DFT results

- low-density a-InGaZnO4 model with ρ = 5.24 g·cm⁻³, O atom (bonded to 1 In, 1 Ga and 1 Zn; 1.92 Å from the defect) at interstitial H (charge +1; as a hydroxyl; nearest metals Ga at 2.3 Å, Zn at 2.6 Å, Zn at 2.8 Å, Ga at 3.3 Å and In at 3.5 Å): r2SCAN meta-GGA (remark: not checked against measurements; a learned potential made the glass; without the cell's charged background, about 0.2 eV higher per unit of positive charge; with the core hole its sign may differ) initial-state contribution to the O 1s binding energy shift from the average over O atoms in the defect-free film -0.13 eV, ΔE_B(O 1s, initial state) with respect to the same site in the defect-free cell 0.04 eV